Al₂O₃(0001) (α phase, clean surface), ordered monolayer of the phosphonic acid C10H6F17O3P (R-PO(OH)2 → RPO3H* + H*, R = 1H,1H,2H,2H-perfluorodecyl, H* on a surface anion), 2.04 molecules per square nanometre, with 2 in the computational cell
functional: BEEF-vdW on rev-vdW-DF2 geometries
remark: not checked against measurements; protons moved, so the layer isn't quite the equation's product; includes a rearrangement of the surface
reaction energy per molecule relative to the uncoated surface and gas-phase molecules (negative = favorable): -4.66 eV

bare Cu(100), ordered monolayer of the carboxylic acid C12H24O2 (R-COOH → RCOO* + ½ H2, R = undecyl), 3.94 molecules per nm², 1 per cell
functional: BEEF-vdW on rev-vdW-DF2 geometries
remark: not checked against measurements
reaction energy per molecule relative to the uncoated surface and gas-phase molecules (negative = favorable): -1.26 eV
work function of the surface without the monolayer: 4.73 eV